Relaxed structures from a DFT study of interstitial O near the interface of Si2N2O on Si(001)

They can include metastable forms and reference structures, such as a clean host or a free molecule. Learned potentials proposed many of the starting structures, and made any amorphous part.

A periodic cell (H8N50O26Si161, charge -2), relaxed in r2SCAN:
245
Lattice="11.5491 0 0 0 11.5491 0 -0.0578 0.2343 28.0609" pbc="T T T"
O 7.388 7.565 0.067
N 11.284 0.226 0.185
N 3.404 3.243 0.34
Si 6.502 11.415 0.682
Si 5.038 3.609 0.827
Si 8.95 4.077 0.785
Si 1.339 0.301 0.914
Si 5.94 7.501 0.892
Si 1.389 7.73 0.938
Si 9.65 0.135 1.002
Si 10.514 7.815 1.039
Si 2.026 3.999 1.131
O 7.369 4.469 1.362
Si 6.055 5.436 1.995
Si 5.773 1.755 2.07
Si 5.964 9.552 2.108
Si 1.908 9.787 2.053
Si 9.452 2.145 2.186
Si 9.741 5.891 2.163
Si 9.756 9.699 2.258
Si 1.641 2.075 2.418
Si 2.064 5.962 2.375
Si 3.914 9.736 3.391
Si 3.796 1.908 3.477
Si 4.111 5.913 3.508
Si 7.588 2.019 3.566
Si 0.054 5.806 3.609
Si 7.79 5.951 3.559
Si 7.789 9.638 3.59
Si 0.097 9.761 3.624
Si 11.296 2.072 3.699
Si 3.883 3.926 4.799
Si 3.833 0.042 4.879
Si 7.689 0.074 4.9
Si 7.704 3.986 4.883
Si 0.033 7.782 4.936
Si 3.917 7.823 4.862
Si 11.503 0.112 4.992
Si 11.509 3.959 5.035
Si 7.732 7.782 5.013
Si 1.979 3.904 6.226
Si 5.768 3.955 6.225
Si 1.927 0.085 6.281
Si 5.758 0.075 6.258
Si 9.579 0.064 6.327
Si 9.569 3.943 6.325
Si 1.986 7.791 6.257
Si 5.774 7.83 6.316
Si 9.665 7.789 6.342
Si 1.954 2.017 7.63
Si 5.779 2.032 7.598
Si 1.959 5.828 7.591
Si 5.749 5.852 7.628
Si 1.924 9.708 7.643
Si 9.608 2.01 7.663
Si 9.608 5.847 7.688
Si 5.764 9.746 7.676
Si 9.613 9.711 7.708
Si 0.012 2.013 8.985
Si 3.868 2.036 8.988
Si 7.676 2.018 9.005
Si 0.034 5.807 8.974
Si 3.836 5.828 9.005
Si 7.664 5.843 9.021
Si 0.016 9.714 9.029
Si 3.837 9.739 9.03
Si 7.673 9.735 9.054
Si 0.02 7.731 10.315
Si 3.833 7.765 10.326
Si 0.014 0.114 10.367
Si 3.851 0.147 10.373
Si 7.677 0.133 10.406
Si 0.014 3.908 10.394
Si 3.831 3.917 10.413
Si 7.676 3.912 10.409
Si 7.656 7.774 10.354
Si 9.627 7.736 11.631
Si 9.634 0.117 11.723
Si 1.932 0.181 11.735
Si 5.73 7.733 11.703
Si 1.928 7.769 11.694
Si 5.744 0.138 11.775
Si 1.908 3.907 11.816
Si 5.747 3.89 11.79
Si 9.628 3.9 11.759
Si 9.637 9.664 12.943
Si 5.704 9.683 12.986
Si 1.915 9.752 12.956
Si 5.757 5.824 13.115
Si 1.931 5.881 13.116
Si 9.586 5.867 13.056
Si 9.669 1.989 13.179
Si 1.901 2.01 13.271
Si 5.732 2.02 13.258
Si 7.678 9.546 14.203
Si 3.781 9.704 14.341
Si 0.008 9.832 14.283
Si 11.501 5.998 14.391
Si 7.745 1.944 14.531
Si 3.86 5.809 14.51
Si 7.688 5.781 14.47
Si -0.024 2.047 14.697
Si 3.8 1.993 14.715
Si 7.662 11.369 15.594
Si 3.781 7.809 15.724
Si 7.606 7.753 15.734
Si -0.016 8.003 15.671
Si 7.824 3.892 15.909
Si 0.004 4.197 15.854
Si 3.8 11.446 15.915
Si 11.442 11.498 15.948
Si 3.81 4.013 16.088
Si 9.561 8.224 16.915
Si 5.848 10.693 16.897
Si 1.858 7.868 17.088
Si 5.654 8.176 17.066
Si 5.893 3.676 17.227
Si 9.364 11.121 17.169
Si 9.74 4.422 17.328
Si 1.801 4.647 17.331
Si 1.829 11.107 17.266
O 9.274 1.011 18
N 1.688 6.306 18.035
N 1.909 9.446 17.988
N 9.1 9.593 18.058
N 6.072 2.195 18.259
H 10.084 3.353 18.289
O 5.317 7.263 18.433
O 1.497 3.499 18.485
Si 9.77 6.583 18.471
N 1.924 0.657 18.613
N 6.304 4.695 18.628
Si 6.141 0.495 18.726
N 8.258 7.157 19.091
Si 1.723 2.205 19.426
Si 5.497 5.976 19.433
Si 8.838 1.457 19.488
Si 6.634 3.261 19.504
Si 8.297 8.851 19.487
N 4.842 11.202 19.599
Si 3.303 0.336 19.729
Si 1.114 6.549 19.694
N 11.017 7.037 19.655
Si 1.649 9.449 19.693
N 7.482 0.479 19.873
H 7.905 6.675 19.914
O 6.811 9.386 19.934
N 3.369 2.047 19.969
N 8.234 3.016 19.96
N 4.107 5.132 20.009
O 0.067 9.646 20.018
N 2.1 7.907 20.349
O 10.118 1.165 20.435
N 2.499 10.623 20.62
Si 4.115 3.403 20.678
Si 10.844 8.396 20.733
O 5.708 3.112 20.845
N 1.337 5.294 20.777
O 6.272 6.478 20.831
Si 5.501 10.006 20.754
N 0.8 2.481 20.932
N 9.224 8.785 20.948
Si 2.99 5.463 21.253
N 4.718 8.581 21.429
Si 7.469 0.339 21.594
Si 10.835 2.065 21.588
Si 8.418 3.265 21.682
O 10.031 3.493 21.767
Si 1.335 3.885 21.802
Si 3.068 8.123 21.827
N 3.054 3.87 21.885
N 5.998 11.143 21.984
H 7.682 4.445 22.112
Si 5.9 7.448 22.116
O -0.016 8.201 22.191
Si 2.393 10.77 22.301
N 8.693 10.98 22.326
N 8.017 1.773 22.479
N 3.034 6.572 22.526
Si 8.681 9.297 22.49
O 3.576 0.204 22.689
N 7.16 8.478 22.748
O 1.043 11.4 22.866
N 2.605 9.256 23.013
Si 5.092 0.328 23.218
N 10.725 1.419 23.201
Si 9.114 0.717 23.409
N 5.106 2.038 23.386
N 0.775 4.253 23.412
H 5.976 2.539 23.504
N 5.359 6.387 23.456
H 6.796 8.796 23.648
Si 11.098 8.073 23.758
Si 0.767 1.075 23.907
O 7.929 6.055 23.862
N 10.515 6.503 23.924
N 9.743 9.143 23.906
N 2.122 2.138 23.966
Si 3.754 5.952 24.007
Si 3.791 2.582 24.318
Si 11.286 5.09 24.398
N 3.438 4.3 24.469
Si 6.503 5.925 24.591
Si 1.811 3.707 24.734
Si 2.207 9.34 24.682
Si 9.197 5.936 24.821
N 5.347 11.31 24.795
N 0.881 8.199 24.858
N 8.505 11.573 24.89
N 9.853 4.35 24.998
H 1.809 10.687 24.971
O 6.456 4.389 25.082
H 5.159 10.357 25.076
Si 9.178 10.04 25.273
O 0.496 0.659 25.446
N 3.21 6.779 25.41
N 0.72 5.456 25.812
O 6.425 7.018 25.801
O 3.461 9.268 25.783
Si 1.514 6.942 25.88
N 4.028 1.989 25.958
O 8.001 9.179 26.003
Si 5.344 0.91 26.075
N 6.785 1.887 26.084
O 8.934 6.725 26.215
N 9.743 1.753 26.343
O 10.349 10.485 26.314
Si 8.211 0.981 26.369
N 1.511 3.17 26.365
Si 9.703 3.471 26.486
Si 6.759 3.566 26.484
Si 10.919 0.483 26.568
Si 7.685 7.703 26.576
Si 3.554 7.9 26.691
Si 2.842 2.364 27.144
N 8.233 3.906 27.213
Si 0.655 4.372 27.302
O 5.561 4.079 27.383
N 1.979 7.63 27.398
O 5.403 11.594 27.46
N 10.625 4.095 27.741
H 10.058 8.152 27.68
O 2.345 0.926 27.778
O 4.716 7.928 27.776
N 8.096 0.27 27.996

A periodic cell (H8N50O26Si161, charge +1, net moment 1 μB), relaxed in r2SCAN:
245
Lattice="11.5491 0 0 0 11.5491 0 -0.0578 0.2343 28.0609" pbc="T T T"
O 7.365 7.501 0.1
N 11.299 0.21 0.168
N 3.422 3.144 0.277
Si 9.472 3.914 0.707
Si 6.543 11.438 0.658
Si 5.03 3.386 0.763
Si 1.355 0.28 0.879
Si 1.377 7.746 0.907
Si 5.918 7.699 0.875
Si 9.683 0.091 0.976
Si 10.487 7.814 0.994
Si 2.094 3.971 1.102
O 5.118 4.618 1.777
Si 5.821 1.69 2.099
Si 9.642 5.88 2.087
Si 5.966 9.667 2.12
Si 1.893 9.786 2.056
Si 9.525 2.068 2.24
Si 1.978 5.957 2.346
Si 9.76 9.677 2.261
Si 1.681 2.058 2.393
Si 5.641 6.012 2.44
Si 3.893 9.796 3.393
Si 3.814 1.931 3.488
Si 7.731 5.908 3.537
Si 7.623 2.023 3.57
Si 11.516 5.778 3.582
Si 7.794 9.653 3.583
Si 0.093 9.755 3.629
Si 11.369 2.043 3.728
Si 3.785 6.056 3.813
Si 3.829 0.079 4.905
Si 7.702 0.074 4.915
Si 3.85 3.924 4.866
Si 7.674 3.97 4.902
Si -0.01 7.771 4.927
Si 11.514 0.089 5.021
Si 11.492 3.955 5.041
Si 7.714 7.776 4.983
Si 3.823 8.003 5.011
Si 1.924 0.099 6.311
Si 5.763 0.088 6.265
Si 9.582 0.073 6.342
Si 1.943 3.917 6.269
Si 9.554 3.948 6.332
Si 5.75 3.963 6.258
Si 1.89 7.841 6.333
Si 5.769 7.842 6.329
Si 9.632 7.79 6.339
Si 5.767 2.034 7.619
Si 1.939 5.85 7.623
Si 5.739 5.867 7.647
Si 1.928 2.024 7.661
Si 9.591 2.018 7.676
Si 9.594 5.856 7.694
Si 1.882 9.746 7.7
Si 9.594 9.715 7.712
Si 5.77 9.759 7.687
Si -0.012 2.026 9.006
Si 3.855 2.043 9.001
Si 7.665 2.027 9.02
Si 0.013 5.816 8.991
Si 3.826 5.836 9.021
Si 7.656 5.849 9.032
Si 3.832 9.743 9.035
Si 7.667 9.746 9.069
Si 11.526 9.734 9.062
Si 0.006 7.743 10.327
Si 3.829 7.775 10.336
Si -0.014 0.131 10.39
Si 3.841 0.148 10.377
Si 7.668 0.141 10.419
Si -0.002 3.919 10.407
Si 3.821 3.922 10.422
Si 7.666 3.92 10.419
Si 7.652 7.782 10.361
Si 9.618 7.739 11.643
Si 9.617 0.129 11.743
Si 1.921 0.187 11.734
Si 5.728 7.735 11.71
Si 1.92 7.772 11.695
Si 5.735 0.145 11.78
Si 1.899 3.913 11.819
Si 5.739 3.894 11.797
Si 9.616 3.907 11.769
Si 9.629 9.669 12.947
Si 1.91 9.756 12.949
Si 5.702 9.688 12.986
Si 5.754 5.827 13.117
Si 1.927 5.884 13.114
Si 9.577 5.871 13.062
Si 9.658 2 13.188
Si 1.895 2.014 13.268
Si 5.724 2.022 13.26
Si 7.676 9.544 14.209
Si 3.774 9.705 14.337
Si 0.008 9.835 14.28
Si 11.499 5.997 14.39
Si 7.737 1.948 14.536
Si 3.855 5.809 14.508
Si 7.683 5.779 14.475
Si 3.792 1.997 14.713
Si -0.027 2.05 14.696
Si 7.657 11.373 15.589
Si 3.782 7.809 15.715
Si 7.601 7.75 15.736
Si -0.019 8.002 15.661
Si 0.004 4.195 15.847
Si 7.824 3.893 15.909
Si 3.799 11.448 15.905
Si 11.439 11.502 15.935
Si 3.812 4.011 16.083
Si 9.565 8.222 16.906
Si 5.844 10.691 16.89
Si 1.858 7.866 17.081
Si 5.65 8.176 17.065
Si 5.896 3.672 17.228
Si 9.367 11.119 17.167
Si 9.743 4.418 17.324
Si 1.804 4.646 17.326
Si 1.825 11.102 17.258
O 9.283 1.012 17.987
N 1.693 6.305 18.021
N 1.905 9.443 17.974
N 9.107 9.588 18.046
N 6.084 2.194 18.255
H 10.092 3.347 18.282
O 5.318 7.263 18.429
O 1.502 3.5 18.479
Si 9.776 6.577 18.461
N 1.929 0.653 18.599
N 6.311 4.693 18.621
Si 6.154 0.495 18.719
N 8.262 7.148 19.076
Si 1.729 2.2 19.412
Si 5.502 5.973 19.424
Si 8.849 1.458 19.476
Si 6.644 3.262 19.502
Si 8.303 8.84 19.475
N 11.025 7.038 19.638
N 4.856 11.2 19.587
Si 3.317 0.334 19.707
Si 1.12 6.551 19.68
Si 1.658 9.447 19.684
N 7.499 0.472 19.859
H 7.913 6.665 19.9
O 6.816 9.377 19.91
N 3.376 2.042 19.954
N 8.243 3.015 19.959
N 4.109 5.129 19.994
O 0.078 9.646 20.02
N 2.11 7.902 20.335
O 10.124 1.158 20.427
N 2.522 10.62 20.602
Si 4.119 3.402 20.657
Si 10.85 8.393 20.719
Si 5.511 9.992 20.732
O 5.712 3.113 20.839
N 1.341 5.302 20.771
O 6.28 6.463 20.827
N 0.805 2.479 20.921
N 9.229 8.771 20.939
Si 2.998 5.459 21.241
N 4.73 8.57 21.421
Si 7.491 0.323 21.576
Si 10.844 2.057 21.575
Si 8.431 3.258 21.679
O 10.044 3.485 21.776
Si 1.334 3.891 21.772
Si 3.081 8.111 21.808
N 3.053 3.862 21.868
N 6.023 11.119 21.966
H 7.692 4.43 22.127
Si 5.911 7.437 22.105
O -0.014 8.185 22.181
Si 2.419 10.758 22.278
N 8.709 10.963 22.322
N 8.034 1.758 22.474
N 3.052 6.563 22.52
Si 8.685 9.281 22.477
N 7.161 8.477 22.737
O 3.606 11.713 22.723
O 1.059 11.383 22.833
N 2.605 9.241 22.987
Si 5.134 0.298 23.204
N 10.745 1.407 23.194
Si 9.134 0.702 23.391
N 5.162 2.01 23.366
H 6.033 2.521 23.4
N 0.792 4.251 23.415
N 5.38 6.368 23.461
H 6.753 8.862 23.591
Si 11.112 8.071 23.744
Si 0.792 1.052 23.87
N 2.172 2.099 23.923
O 7.952 6.083 23.864
N 10.539 6.497 23.941
N 9.742 9.117 23.906
Si 3.773 5.944 23.993
Si 3.848 2.566 24.268
N 3.478 4.279 24.44
Si 11.314 5.091 24.413
Si 1.865 3.647 24.642
Si 6.531 5.954 24.603
Si 2.22 9.348 24.646
Si 9.213 5.947 24.825
N 0.893 8.212 24.846
N 5.427 11.307 24.791
H 1.834 10.695 24.948
N 8.529 11.552 24.89
N 9.866 4.349 25.011
H 5.233 10.359 25.086
O 6.572 4.44 25.184
Si 9.201 10.017 25.27
O 0.536 0.667 25.427
N 3.217 6.757 25.417
O 3.483 9.268 25.741
O 6.425 7.069 25.796
N 4.072 1.979 25.921
N 0.682 5.513 25.862
Si 1.519 6.969 25.872
Si 5.401 0.923 26.045
N 6.846 1.914 26.11
O 8.054 9.177 26.077
O 8.921 6.682 26.248
Si 8.248 0.96 26.347
N 9.78 1.73 26.326
N 1.553 3.173 26.291
O 10.39 10.467 26.297
Si 9.747 3.427 26.438
Si 10.958 0.457 26.534
Si 6.869 3.581 26.55
Si 7.693 7.694 26.597
Si 3.565 7.917 26.657
Si 2.846 2.303 27.061
Si 0.784 4.39 27.234
N 8.343 3.871 27.352
N 1.994 7.66 27.39
O 5.707 4.115 27.492
O 5.438 11.629 27.452
H 10.019 8.192 27.646
O 2.331 0.884 27.714
N 10.766 3.994 27.691
O 4.712 7.991 27.764
N 8.134 0.265 27.993

A periodic cell (H8N50O26Si161, charge -1, net moment 1 μB), relaxed in r2SCAN:
245
Lattice="11.5491 0 0 0 11.5491 0 -0.0578 0.2343 28.0609" pbc="T T T"
O 7.409 7.588 0.052
N 11.279 0.237 0.179
N 3.386 3.238 0.332
Si 6.503 11.438 0.661
Si 5.002 3.582 0.815
Si 8.964 4.082 0.781
Si 1.333 0.299 0.901
Si 5.964 7.539 0.86
Si 1.397 7.738 0.931
Si 9.649 0.144 0.992
Si 10.521 7.826 1.027
Si 1.998 3.981 1.126
O 7.33 4.452 1.384
Si 6.126 5.481 2.009
Si 1.91 9.789 2.047
Si 5.759 1.765 2.112
Si 9.735 5.904 2.148
Si 5.968 9.58 2.11
Si 9.448 2.151 2.185
Si 9.764 9.707 2.249
Si 1.633 2.06 2.417
Si 2.059 5.948 2.351
Si 3.917 9.724 3.381
Si 3.776 1.876 3.489
Si 4.08 5.823 3.533
Si 7.596 2.026 3.579
Si 0.053 5.8 3.61
Si 7.824 5.972 3.611
Si 7.802 9.648 3.584
Si 0.102 9.763 3.62
Si 11.292 2.067 3.702
Si 3.886 3.864 4.836
Si 3.961 7.8 4.836
Si 7.695 0.074 4.906
Si 7.708 3.981 4.903
Si 0.045 7.781 4.927
Si 3.838 11.562 4.89
Si 11.507 0.107 4.994
Si 11.511 3.953 5.035
Si 7.754 7.81 5.033
Si 1.971 3.892 6.242
Si 5.777 3.94 6.247
Si 2.006 7.765 6.235
Si 1.929 0.073 6.283
Si 5.765 0.067 6.263
Si 9.586 0.064 6.331
Si 9.579 3.945 6.338
Si 5.791 7.822 6.324
Si 9.69 7.793 6.352
Si 1.959 2.001 7.638
Si 5.787 2.018 7.612
Si 1.968 5.82 7.594
Si 5.757 5.845 7.638
Si 1.942 9.689 7.631
Si 9.614 2.007 7.669
Si 9.617 5.849 7.695
Si 5.772 9.74 7.681
Si 9.625 9.713 7.714
Si 0.017 2.006 8.99
Si 3.873 2.029 8.995
Si 7.685 2.012 9.013
Si 0.043 5.803 8.978
Si 3.842 5.822 9.011
Si 7.673 5.838 9.027
Si 0.033 9.702 9.024
Si 3.845 9.732 9.032
Si 7.683 9.728 9.057
Si 0.028 7.726 10.318
Si 3.838 7.761 10.33
Si 0.025 0.104 10.366
Si 3.856 0.14 10.376
Si 7.685 0.125 10.41
Si 0.021 3.903 10.396
Si 3.837 3.911 10.417
Si 7.683 3.907 10.413
Si 7.662 7.769 10.358
Si 9.634 7.731 11.632
Si 9.643 0.109 11.722
Si 1.938 0.177 11.738
Si 5.735 7.729 11.706
Si 1.934 7.765 11.696
Si 5.751 0.134 11.776
Si 1.914 3.904 11.818
Si 5.753 3.886 11.792
Si 9.635 3.896 11.761
Si 9.643 9.658 12.944
Si 1.919 9.748 12.957
Si 5.709 9.679 12.986
Si 5.762 5.82 13.116
Si 1.935 5.878 13.116
Si 9.591 5.863 13.056
Si 9.676 1.984 13.177
Si 1.906 2.007 13.272
Si 5.737 2.016 13.258
Si 7.682 9.542 14.201
Si 3.785 9.702 14.34
Si 0.012 9.83 14.283
Si 11.505 5.996 14.391
Si 7.751 1.941 14.528
Si 3.864 5.807 14.509
Si 7.692 5.778 14.47
Si -0.02 2.045 14.697
Si 3.805 1.992 14.714
Si 7.667 11.367 15.589
Si 3.784 7.807 15.721
Si 7.608 7.751 15.733
Si -0.013 8.001 15.671
Si 7.828 3.889 15.907
Si 0.006 4.196 15.852
Si 3.803 11.445 15.912
Si 11.444 11.497 15.945
Si 3.811 4.012 16.085
Si 9.563 8.223 16.913
Si 5.852 10.692 16.891
Si 1.861 7.869 17.085
Si 5.656 8.176 17.063
Si 5.894 3.677 17.222
Si 9.366 11.121 17.166
Si 9.743 4.421 17.326
Si 1.802 4.649 17.329
Si 1.832 11.108 17.261
O 9.273 1.012 17.993
N 1.69 6.308 18.032
N 1.912 9.448 17.983
N 9.102 9.593 18.053
N 6.07 2.197 18.254
H 10.089 3.351 18.285
O 5.317 7.268 18.432
O 1.498 3.504 18.484
Si 9.77 6.583 18.47
N 1.926 0.659 18.608
N 6.301 4.697 18.622
Si 6.141 0.498 18.718
N 8.258 7.157 19.09
Si 1.723 2.207 19.421
Si 5.496 5.979 19.428
Si 8.836 1.461 19.479
Si 6.631 3.264 19.499
Si 8.297 8.852 19.481
N 4.842 11.205 19.591
Si 3.305 0.34 19.722
Si 1.113 6.553 19.689
N 11.017 7.043 19.652
Si 1.651 9.453 19.687
N 7.481 0.483 19.866
H 7.906 6.677 19.913
O 6.811 9.388 19.93
N 3.368 2.05 19.967
N 8.232 3.021 19.952
N 4.104 5.136 20.005
O 0.069 9.653 20.013
N 2.1 7.911 20.345
O 10.115 1.169 20.429
N 2.502 10.627 20.616
Si 4.112 3.408 20.672
Si 10.845 8.404 20.727
Si 5.499 10.009 20.744
O 5.706 3.117 20.841
N 1.334 5.3 20.774
O 6.27 6.478 20.829
N 0.8 2.485 20.929
N 9.226 8.791 20.943
Si 2.987 5.468 21.248
N 4.717 8.585 21.424
Si 7.465 0.345 21.585
Si 10.833 2.071 21.578
Si 8.418 3.273 21.671
O 10.031 3.499 21.762
Si 1.33 3.892 21.794
Si 3.067 8.127 21.82
N 3.05 3.873 21.883
N 5.997 11.144 21.978
H 7.685 4.455 22.102
Si 5.898 7.454 22.109
O -0.014 8.213 22.188
Si 2.394 10.772 22.294
N 8.688 10.987 22.323
N 8.012 1.782 22.472
N 3.028 6.576 22.523
Si 8.679 9.303 22.481
O 3.573 0.207 22.696
N 7.16 8.481 22.745
O 1.039 11.395 22.862
N 2.607 9.26 23.009
Si 5.093 0.328 23.21
N 10.723 1.425 23.193
Si 9.111 0.729 23.395
N 5.112 2.038 23.384
N 0.771 4.261 23.413
H 5.981 2.546 23.471
N 5.353 6.396 23.455
H 6.784 8.818 23.633
Si 11.1 8.086 23.752
Si 0.762 1.073 23.894
O 7.923 6.054 23.861
N 10.516 6.513 23.915
N 9.742 9.153 23.902
N 2.123 2.133 23.959
Si 3.748 5.957 23.999
Si 3.793 2.588 24.299
Si 11.285 5.102 24.4
N 3.433 4.301 24.464
Si 6.496 5.937 24.587
Si 1.81 3.696 24.711
Si 2.212 9.35 24.676
Si 9.197 5.951 24.81
N 5.35 11.318 24.793
N 0.881 8.214 24.857
N 8.504 11.592 24.885
N 9.848 4.363 25.001
H 1.825 10.7 24.975
O 6.438 4.406 25.097
H 5.162 10.365 25.075
Si 9.176 10.057 25.26
O 0.488 0.668 25.439
N 3.204 6.776 25.41
N 0.69 5.486 25.832
O 6.425 7.03 25.801
O 3.471 9.268 25.777
N 4.022 2.001 25.949
Si 1.507 6.957 25.879
O 7.991 9.203 25.99
Si 5.337 0.921 26.063
N 6.777 1.904 26.094
O 8.941 6.747 26.203
O 10.336 10.499 26.315
Si 8.207 0.995 26.357
N 9.736 1.771 26.35
N 1.493 3.183 26.351
Si 9.691 3.488 26.484
Si 6.751 3.582 26.487
Si 10.912 0.496 26.558
Si 7.692 7.723 26.553
Si 3.557 7.901 26.679
Si 2.822 2.364 27.117
N 8.222 3.928 27.224
Si 0.638 4.385 27.29
O 5.556 4.096 27.406
N 1.985 7.643 27.397
O 5.392 11.612 27.458
N 10.61 4.107 27.749
H 10.07 8.152 27.667
O 2.335 0.933 27.765
O 4.719 7.921 27.773
N 8.089 0.283 27.991

A periodic cell (H8N50O26Si161), relaxed in r2SCAN:
245
Lattice="11.5491 0 0 0 11.5491 0 -0.0578 0.2343 28.0609" pbc="T T T"
O 7.369 7.502 0.095
N 11.303 0.211 0.161
N 3.427 3.145 0.27
Si 9.478 3.913 0.707
Si 6.545 11.44 0.659
Si 5.037 3.391 0.758
Si 1.36 0.279 0.876
Si 1.381 7.746 0.906
Si 5.921 7.702 0.875
Si 9.687 0.09 0.975
Si 10.493 7.812 0.988
Si 2.099 3.969 1.102
O 5.111 4.632 1.76
Si 1.897 9.788 2.047
Si 5.826 1.694 2.089
Si 9.646 5.88 2.079
Si 5.972 9.67 2.114
Si 9.529 2.064 2.233
Si 1.981 5.956 2.34
Si 9.764 9.677 2.254
Si 1.682 2.055 2.385
Si 5.644 6.017 2.436
Si 3.896 9.797 3.389
Si 3.816 1.936 3.481
Si 7.733 5.906 3.53
Si 7.626 2.025 3.564
Si 11.519 5.776 3.578
Si 7.8 9.65 3.579
Si 0.096 9.753 3.624
Si 11.371 2.045 3.724
Si 3.789 6.059 3.808
Si 3.829 0.082 4.896
Si 7.705 0.075 4.906
Si 3.854 3.926 4.857
Si 7.679 3.968 4.895
Si -0.007 7.772 4.918
Si 11.516 0.089 5.011
Si 11.493 3.953 5.033
Si 7.716 7.775 4.977
Si 3.826 8.006 5.004
Si 1.925 0.098 6.303
Si 5.765 0.087 6.257
Si 9.584 0.071 6.336
Si 1.944 3.918 6.26
Si 9.557 3.949 6.328
Si 5.753 3.964 6.251
Si 1.893 7.84 6.327
Si 5.772 7.84 6.326
Si 9.636 7.786 6.334
Si 5.771 2.034 7.61
Si 1.944 5.847 7.615
Si 5.741 5.865 7.643
Si 1.93 2.026 7.652
Si 9.593 2.018 7.669
Si 9.597 5.853 7.69
Si 1.883 9.747 7.694
Si 9.595 9.713 7.706
Si 5.771 9.759 7.682
Si -0.009 2.024 9.001
Si 3.856 2.042 8.994
Si 7.667 2.026 9.014
Si 0.018 5.816 8.987
Si 3.828 5.835 9.016
Si 7.659 5.85 9.028
Si 3.833 9.741 9.031
Si 7.669 9.745 9.066
Si 11.528 9.732 9.058
Si 0.01 7.74 10.325
Si 3.832 7.772 10.333
Si -0.012 0.13 10.386
Si 7.67 0.142 10.415
Si 3.845 0.15 10.373
Si 0.003 3.918 10.404
Si 3.825 3.921 10.418
Si 7.67 3.918 10.415
Si 7.653 7.78 10.36
Si 9.62 7.74 11.639
Si 9.619 0.128 11.74
Si 1.924 0.185 11.732
Si 5.728 7.737 11.707
Si 1.924 7.772 11.694
Si 5.736 0.144 11.777
Si 1.903 3.911 11.818
Si 5.742 3.893 11.793
Si 9.619 3.906 11.766
Si 9.633 9.668 12.946
Si 5.704 9.688 12.984
Si 1.914 9.755 12.952
Si 5.757 5.826 13.115
Si 1.931 5.884 13.115
Si 9.582 5.871 13.06
Si 9.663 1.998 13.187
Si 1.899 2.012 13.268
Si 5.729 2.023 13.259
Si 7.675 9.548 14.202
Si 3.781 9.705 14.336
Si 0.008 9.833 14.277
Si 11.501 5.997 14.387
Si 7.741 1.947 14.532
Si 3.861 5.808 14.507
Si 7.686 5.782 14.471
Si -0.024 2.047 14.694
Si 3.798 1.994 14.711
Si 7.667 11.371 15.59
Si 3.788 7.809 15.716
Si 7.608 7.755 15.731
Si -0.01 8.002 15.662
Si 0.01 4.194 15.846
Si 7.83 3.894 15.906
Si 3.804 11.447 15.907
Si 11.446 11.497 15.939
Si 3.817 4.011 16.083
Si 9.569 8.223 16.902
Si 5.852 10.692 16.887
Si 1.865 7.867 17.075
Si 5.659 8.178 17.06
Si 5.903 3.674 17.221
Si 9.374 11.12 17.161
Si 9.748 4.418 17.32
Si 1.809 4.644 17.319
Si 1.833 11.103 17.252
O 9.291 1.014 17.987
N 1.699 6.303 18.02
N 1.915 9.443 17.975
N 9.114 9.59 18.048
N 6.088 2.195 18.254
H 10.092 3.35 18.284
O 5.325 7.267 18.429
O 1.505 3.501 18.479
Si 9.781 6.578 18.454
N 1.934 0.653 18.599
N 6.316 4.694 18.619
Si 6.159 0.495 18.712
N 8.269 7.149 19.078
Si 1.735 2.2 19.408
Si 5.509 5.975 19.419
Si 8.853 1.458 19.472
Si 6.647 3.263 19.498
Si 8.31 8.842 19.469
N 11.03 7.04 19.635
N 4.862 11.202 19.588
Si 3.322 0.335 19.703
Si 1.125 6.55 19.672
Si 1.665 9.447 19.679
N 7.504 0.474 19.858
H 7.923 6.667 19.903
O 6.824 9.377 19.914
N 3.38 2.043 19.954
N 8.246 3.015 19.959
N 4.115 5.132 19.992
O 0.087 9.648 20.023
N 2.116 7.902 20.333
O 10.127 1.16 20.428
N 2.53 10.619 20.6
Si 4.123 3.404 20.654
Si 10.857 8.393 20.715
Si 5.516 9.995 20.729
O 5.716 3.116 20.838
N 1.344 5.304 20.769
O 6.284 6.463 20.826
N 0.81 2.48 20.919
N 9.236 8.773 20.936
Si 3.002 5.462 21.237
N 4.735 8.573 21.42
Si 7.496 0.324 21.573
Si 10.848 2.059 21.573
Si 8.434 3.257 21.677
O 10.047 3.487 21.776
Si 1.339 3.892 21.768
Si 3.085 8.112 21.803
N 3.058 3.865 21.865
N 6.029 11.119 21.965
H 7.697 4.429 22.127
Si 5.916 7.439 22.102
O -0.009 8.183 22.179
Si 2.424 10.758 22.274
N 8.715 10.965 22.32
N 8.038 1.758 22.474
N 3.058 6.564 22.517
Si 8.691 9.282 22.473
N 7.169 8.475 22.737
O 3.611 11.71 22.725
O 1.064 11.384 22.829
N 2.608 9.241 22.983
Si 5.139 0.297 23.203
N 10.749 1.407 23.191
Si 9.138 0.702 23.39
N 5.166 2.01 23.363
H 6.037 2.521 23.397
N 0.797 4.252 23.412
N 5.386 6.369 23.459
H 6.771 8.844 23.602
Si 11.116 8.07 23.741
Si 0.797 1.053 23.867
N 2.176 2.1 23.92
O 7.958 6.082 23.86
N 10.543 6.497 23.939
N 9.747 9.118 23.902
Si 3.778 5.945 23.99
Si 3.853 2.565 24.266
N 3.484 4.279 24.436
Si 11.319 5.091 24.412
Si 1.869 3.648 24.64
Si 6.536 5.952 24.599
Si 2.223 9.347 24.643
Si 9.217 5.945 24.822
N 0.898 8.21 24.843
N 5.432 11.308 24.789
H 1.836 10.693 24.944
N 8.532 11.552 24.886
N 9.871 4.349 25.007
H 5.235 10.36 25.085
O 6.579 4.438 25.177
Si 9.205 10.018 25.266
O 0.54 0.665 25.423
N 3.223 6.758 25.412
O 3.487 9.268 25.735
O 6.431 7.067 25.791
N 4.076 1.978 25.917
N 0.688 5.513 25.858
Si 1.524 6.969 25.87
Si 5.406 0.923 26.044
N 6.85 1.914 26.105
O 8.057 9.174 26.069
O 8.925 6.681 26.244
Si 8.252 0.959 26.347
N 9.785 1.73 26.316
N 1.557 3.173 26.286
O 10.395 10.466 26.289
Si 9.752 3.426 26.435
Si 10.963 0.457 26.533
Si 6.874 3.581 26.546
Si 7.698 7.694 26.595
Si 3.569 7.918 26.655
Si 2.85 2.303 27.06
Si 0.79 4.389 27.234
N 8.348 3.87 27.348
N 2 7.66 27.386
O 5.441 11.628 27.448
O 5.71 4.119 27.483
H 10.027 8.193 27.64
O 2.334 0.882 27.706
N 10.771 3.994 27.685
O 4.72 7.993 27.756
N 8.137 0.265 27.985
